r2SCAN-D4//ωB97X-D3(BJ) run on gas-phase dissociation GaMe(NEt2) → Ga(NEt2) + CH3 (remark: not checked against measurements) finished: bond dissociation energy (BDE) at 0 K = 1.07 eV
r2SCAN+rVV10 run on bare platinum(111), reaction Mo(MeCp)(CO)2(NO) → Mo(MeCp)(CO)(NO)* + CO* (Mo(MeCp)(CO)2(NO) = dicarbonyl(methylcyclopentadienyl)(nitrosyl)molybdenum), 1.07 nm² supercell (remark: this method missed its lab check on barriers; a lower path may exist; its electronic state is in doubt) finished: ΔE‡ (from the adsorbed state) = 0.18 eV, TS energy relative to separated reactants = -3.11 eV
LAK run on B20 AlPt in #198 (remark: not checked against measurements) finished: areal ballistic conductance for transport normal to the (001) plane = 0.191 ×10¹⁵ S/m², areal ballistic conductance for transport normal to the (110) plane = 0.185 ×10¹⁵ S/m², areal ballistic conductance for transport normal to the (111) plane = 0.190 ×10¹⁵ S/m², ballistic conductance per area, mean over all planes = 0.188 ×10¹⁵ S/m²
r²SCAN run on HfSi (hafnium monosilicide) in #62, V_Si (remark: this method missed its lab check on diffusion in compounds) finished: effective formation energy at 300 °C and exact stoichiometry = 2.26 eV
r2SCAN+rVV10//rev-vdW-DF2 run on the reaction C2H4* → 2 CH2* on Si-terminated C54-TiSi2(111) (remark: the same calculation in rev-vdW-DF2 missed its lab check) finished: energy barrier for the surface reaction from the adsorbed initial state = 1.34 eV, saddle-point energy with respect to the gaseous reactant = 0.35 eV
PBE0-D3(BJ)//ωB97X-D3(BJ) run on gas-phase bond fission of SiH2(OH) yielding SiH(OH) + H (remark: not checked against measurements) finished: bond dissociation energy (BDE) at 0 K = 2.45 eV
LC-ωPBE-D3(BJ)/SMD//B3LYP-D4 run on the aqueous cleavage of the Si-Si bond of Si(OSiH3)3-SiH3 (a cluster model of silicon under its native oxide) by HF2⁻, 3 further explicit waters, etchant at 1 mol/L, associative path (remark: this method missed its lab check; B3LYP-D4 and ωB97M-V disagree, so the saddle may be misplaced) finished: ΔG‡(25 °C, largest rise from reactants or any earlier minimum) = 96.5 kJ mol⁻¹, log10(k_Eyring/s⁻¹) per bond at 25 °C with 1 mol/L etchant = -4.1
RPBE on rescaled r2SCAN geometries run on Ru in P63/mmc, free-standing 1.71 nm thick (0001) film, 8 atomic layers, with 7.9 F atoms/nm² adsorbed in an ordered layer on the top face (remark: this method missed its lab check on elements' work functions) finished: mean work function φ (upper and lower surfaces) = 5.50 eV
rev-vdW-DF2 run on amorphous Si3N4 with surface NH2 (4.3 nm⁻²) and NH (4.3 nm⁻²), band of the N-H stretch of weakly hydrogen-bonded NH bonded to two Si (one mode per cell), cell area 1.2 nm² (remark: such values missed their lab check in r2SCAN+rVV10; one small patch, and a learned potential made the glass) finished: ω_harm = 3346 1/cm
RPBE//rev-vdW-DF2 run on platinum boride Pt2B in #194 (remark: not checked against measurements) finished: heat of formation at 298 K from harmonic phonons = -0.198 eV/atom
CCSD(T) with measured sublimation enthalpies run on reaction Ir(CH2CHCH2)3(g) + 9 (CH3)2NNH2(g) → Ir(s) + 9 CH3NCH2(g) + 9 HCN(g) + 33/2 H2(g) finished: enthalpy of reaction at 298 K = 9.65 eV
RPBE//r2SCAN+rVV10 run on 2×1-reconstructed Si(001), otherwise H-terminated, reaction GeCl4(g) → GeCl3* + Cl* (dissociative adsorption; GeCl3 goes to the Ge atom and Cl to the Si atom) at the two atoms of one dimer (bare Si and bare Ge), 2.36 nm² surface cell (remark: r2SCAN+rVV10 missed its lab check on barriers) finished: transition-state energy relative to the adsorbed state = 0.16 eV, transition state energy with respect to the isolated reactants = 0.37 eV, reverse barrier height E_b,rev = 2.26 eV, overall energy barrier (largest rise from any state to a later one) = 0.37 eV
PBEsol ΔSCF on r2SCAN+rVV10 geometries run on am-HfO2 with a surface OH concentration of 6.7 per nm², Si atom (bonded to 3 H and N) of intact adsorbed SiH3(NiPr2), coverage = 0.84/nm2 (remark: its lab check passed, but had no case like this; one small patch, and a learned potential made the glass) finished: binding energy E_b of the silicon 2p3/2 level with respect to the vacuum level of the surface without adsorbates (calibrated to one measured line) = 105.51 eV
LAK on r2SCAN geometries run on In-Ga-Zn oxide (amorphous, 1:3:2 metal atomic ratio), O atom (neighbours Ga at 1.88 Å (which has 4 O), Zn at 1.95 Å (4 O), Zn at 2.13 Å (5 O), Zn at 2.25 Å (5 O); 2.31 Å from the defect) at interstitial H (charge 0; as H on metal; nearest metals Zn at 1.7 Å, Ga at 2.8 Å, Ga at 2.8 Å, Zn at 3.0 Å and Zn at 3.1 Å) (remark: a learned potential made the glass; the structure isn't a minimum in HSE06; this form is never the stable one in HSE06) finished: s-orbital spin population in the atom's PAW sphere = 0.007 electrons, on-site p spin magnetisation within the PAW radius = 0.154 electrons
r²SCAN run on amorphous InGaZnO4 of low density (5.24 g/cm³), O atom (bonded to 1 In and 2 Ga; 3.42 Å from the defect) at an O vacancy holding two H (charge 0; as two H on metals; the missing O was bonded to 2 Ga and 1 Zn; nearest metals Zn at 1.7 Å, Ga at 2.0 Å, Ga at 2.7 Å, Zn at 2.8 Å and Zn at 3.5 Å) (remark: such values missed their lab check; a learned potential made the glass; includes a lasting rearrangement of the glass) finished: NQCC C_Q for ¹⁷O = 5.78 MHz, electric-field-gradient (EFG) asymmetry η = 0.44
LC-ωPBE run on an As dangling bond (backed by one Al, one Ga and one In) near the interface of Al2O3 on As-terminated In0.5Ga0.5As(001), 1.1 Å into the In0.5Ga0.5As from interface 1, the upper As-terminated (001) face of In0.5Ga0.5As against Al2O3, total charge 0, reaction: among the atoms of As• + HF, a step that breaks F-H and forms As-H (remark: one path at one site in one model; not checked against measurements) finished: energy of reaction (final minus initial state) = -0.95 eV
ωB97M-V/SMD//B3LYP-D4 with no outer waters run on aqueous HNO3, singlet, protonated at O; ligand, in any protonation state: nitrate finished: partial charge on the most negative donor atom from intrinsic atomic orbital analysis = -0.43 e, max q_IAO(H) = 0.455 e
RPA@PBEsol//r2SCAN+rVV10 run on GaMe3 adsorbed on Si(100)-(2×1), with one Cl on each dimer atom, non-dissociative adsorption, θ = 0.85 nm⁻² (remark: not checked against measurements; at best metastable, as a reacted form is lower in r2SCAN+rVV10) finished: adsorption energy, defined as E(adsorbate/surface) − E(surface) − E(free adsorbate) = -0.28 eV
r²SCAN run on regular Hf-O bond near the a-HfO2/a-In2O3 interface, 2.0 Å into the amorphous HfO2 from interface 1, total charge 0, reaction: Hf-O + H2O → Hf-OH + H-O (remark: one path at one site in one model; the bonds that change differ from those named; may include a change elsewhere in the stack; not checked against measurements) finished: ΔE_IS vs. neutral site + H2O(g) = -0.09 eV, transition-state energy relative to the isolated neutral site and gas-phase H2O = 1.22 eV, final-state energy, E_FS, with the bare neutral site and H2O in the gas phase as the energy zero = -0.14 eV
RPBE//r2SCAN+rVV10 run on periodic bulk crystal of CuCl2 in C2/m, etch reaction CuCl2(s) + 2 CH3CN(g) → CuCl2(CH3CN)2(g) (remark: only r2SCAN+rVV10 has a lab check's verdict) finished: total reaction energy per atom removed = -0.07 eV
B2GP-PLYP-D3(BJ)//ωB97X-D3(BJ) run on gaseous Fe(CO)3(CNMe)⁺, doublet, cation of: tricarbonyl(methyl isocyanide)iron (remark: a ground state's spin is unsure) finished: quartet-state electronic energy with respect to the doublet state = 0.35 eV
LDA run on anatase TiO2 supercell of 8 formula units with 1 Ca and 2 Ta substituting for Ti, most stable of the configurations tested, unstressed, P1 space group, axes in the ideal anatase setting with a ≤ b (remark: not checked against measurements; includes local shifts around the defects) finished: site-averaged Ti polar displacement δ_a = 0.005 Å, mean polar off-centring of titanium along the b axis = 0.020 Å, mean polar off-centring of titanium along the c axis = 0.078 Å
RPBE on rescaled r2SCAN geometries run on RhAl in Pm-3m, free-standing 0.63 nm thick (110) film, 3 atomic layers, with 8 H atoms/nm² adsorbed in an ordered layer on the top face, 300 K, current along [001] (remark: not checked against measurements) finished: ballistic conductance per unit width = 6.10 G₀/nm, area-normalized ballistic conductance = 0.738 ×10¹⁵ S/m², Sharvin conductance per unit area relative to the bulk value = 1.54, fraction of bulk conductivity at the same constant scattering time = 1.22, ballistic conductance normalised by that of the bare film for the same transport direction = 0.928
DD-PBE0 run on O_i in a-In-Ga-Zn-O (In:Ga:Zn = 1:2:1), E_F at the CBM, referenced to ½O2 (remark: a learned potential made the glass; not checked against measurements, and a related check on crystals missed) finished: SD of E_form over sites (charge state 0) = 0.21 eV, SD of E_form over sites (charge state -2) = 0.37 eV
r2SCAN+rVV10//rev-vdW-DF2 run on *CH2CCH → *CHCCH + *H over W(110) (remark: not checked against measurements) finished: energy change of the surface reaction, each species adsorbed on its own = -0.38 eV
HSE06 on r2SCAN geometries run on In-Ga-Zn oxide (amorphous, 1:1:2 metal atomic ratio), Zn atom (bonded to 4 O and 1 H; to 4 O without the defect; 2.20 Å from the defect) at interstitial H (charge -1; as H on metal; nearest metals In at 1.8 Å, In at 1.9 Å, Zn at 2.2 Å, Zn at 2.9 Å and Zn at 3.2 Å) (remark: such values missed their lab check; a learned potential made the glass; usually not the lowest form at this charge; includes a lasting rearrangement of the glass) finished: ⁶⁷Zn NQCC (C_Q) = -18.2 MHz
a collision-limit estimate on CCSD(T)//PBE0-D3(BJ) run on gas-phase reaction MnCp(CO)2(py) → MnCp(CO)(py) + CO, py: pyridine (remark: not checked against measurements; a ground state's spin is unsure) finished: upper-bound log10 k(p→∞) at 200 °C, with k in s⁻¹ = -0.7, upper-bound log10 k(p→∞) at 300 °C, with k in s⁻¹ = 2.8, upper-bound log10 k(p→∞) at 400 °C, with k in s⁻¹ = 5.3
RPBE//rev-vdW-DF2 run on reaction CH2* + O* → CH* + OH* on the Rh(211) surface (remark: not checked against measurements) finished: energy change of the surface reaction, each species adsorbed on its own = -0.43 eV
r2SCAN+rVV10 run on V:HfO2, monoclinic P21/c, with V on 12.5% and compensating vacancies on 3.12% of the cation sites, stress-free, Hf27V4O64 SQS supercell, one configuration finished: crystallographic density = 9.229 g/cm³, effective polar phonon wavenumber = 336 1/cm
r²SCAN run on β-Ga2O3:Hf (C2/m) with [Hf] = 3.2×10²¹ cm⁻³ (8.33% of the Ga sites), periodic array of neutral dopants, site beside 6 O, at the undoped r2SCAN lattice (remark: not checked against measurements) finished: spin-orbit correction to the Fermi energy measured from the conduction band minimum of the undoped host with rigid bands at the same electron density = 0.000 eV
transition-state theory on rev-vdW-DF2 on r2SCAN+rVV10 geometries run on amorphous SiOC (9 at.% C, no H, modeled as Si42C10O64), one triplet O2 molecule (remark: not checked against measurements; the glass is a bond-switching model; the search can miss sites where the gas takes an electron or reacts; uncertain by an order of magnitude or more; a real film may be far more permeable; in some cells the barrier is only a lower bound for its path) finished: common logarithm of the infinite-dilution permeability in mol m⁻¹ s⁻¹ Pa⁻¹ at T = 25 °C (median of 5 supercells) = -24.2, common logarithm of the infinite-dilution permeability in mol m⁻¹ s⁻¹ Pa⁻¹ at T = 200 °C (median of 5 supercells) = -20.8, common logarithm of the infinite-dilution permeability in mol m⁻¹ s⁻¹ Pa⁻¹ at T = 400 °C (median of 5 supercells) = -19.0, common logarithm of the infinite-dilution permeability in mol m⁻¹ s⁻¹ Pa⁻¹ at T = 900 °C (median of 5 supercells) = -17.1
GGA-PBEsol run on Al (aluminium) in #225, P solute substituting for Al at the edge dislocation with Burgers vector 1/2⟨110⟩, b = 1/2⟨110⟩, line direction ⟨112⟩, slip plane (111), defect spacing of 9.8 Å along the line (remark: the same calculation in r2SCAN missed its lab check) finished: E_b to the dislocation, positive if attractive = 0.26 eV